{"formula": "Cl2 H1 Pr1", "sg": "P6_3/mmc", "xc": "optB86b-vdW", "density [g/cm³]": 4.06, "energy above competing phases [meV/atom]": -13}
{"formula": "Al1 Ga1 Te3", "sg": "Cm", "xc": "rev-vdW-DF2", "density [g/cm³]": 5.01, "energy above competing phases [meV/atom]": 11}